Calculated properties

Within r2SCAN, Ba2MgUO6 in Fm-3m is found to have an εs of 18.3.
Within PBEsol+SOC, Fe3Se in Cmcm is found to have a mean density of states in a window of roughly ±0.2 eV centred on EF of 0.835 states/eV per atom, a largest single-site spin moment (m_max) of 2.793 μB and a largest single-atom μ_orb (magnitude) of 0.076 μB.
Within revTPSS, Cu4N in Pm-3m (using the Co4N cell parameters) is found to have a computed energy gap of 0.00 eV.
Within r2SCAN, W2CoNiAl4 in P4mm is found to have a C33 of 255.4 GPa, a C44 of 113.9 GPa, a VRH Poisson's ratio of 0.301, a vL (polycrystal) of 5.878 km s⁻¹, a polycrystalline transverse sound velocity of 3.134 km s⁻¹ and a Debye temperature derived from elastic moduli of 439.0 K.